Calculated properties

Task: estimate the HISS result for Ti6O (C2/m).
Answer: density of states within about 0.4 eV of the Fermi level 0.492 states/eV per atom

Task: estimate the BEEF-vdW result for the (010) surface of NiYb (Pnma) (7.8 Å film).
Answer: work function 3.33 eV

Q: What does DFT-r2SCAN give for trigonal TiCu2F8 (P-3m1)?
A: The net magnetic moment is 0.18 μB/atom.

Task: estimate the PET-OMat-S (machine-learned potential) result for tetragonal Sc5GeS4 (I4/m) (remark: without LO-TO splitting).
Answer: highest zone-center phonon frequency 297 cm-1